DFT results

Crystal, Symmetry, Functional, Maximum spin moment within an atomic sphere [μB]
Mn2Pd8Sn, "C2/m, No. 12", r2SCAN meta-GGA, 4.16
CrRh3Ga2, "P-3m1, No. 164", r2SCAN meta-GGA, 3.08